| compound | space group | functional | structural energy difference relative to the P-6m2 form [meV/atom] |
|---|---|---|---|
| CoPd | Pm-3m | SevenNet-0 (machine-learned potential) | 88.57 |